DFT results

Q: What does B3LYP-D4/C-PCM give for the third activated complex of the reaction in which HF splits the gallium–arsenic bond of Ga(OH)$_{2}$(H$_{2}$O)-AsH$_{2}$ (a cluster mimicking GaAs) in aqueous solution (2 further explicit waters, etchant at 1 mol/L, a path on which the metal first binds the new group; at this point: Ga-As breaks)?
A: The Ga-As distance (bond to the leaving group) is 3.645 Å and the magnitude of the imaginary frequency is 51 cm-1.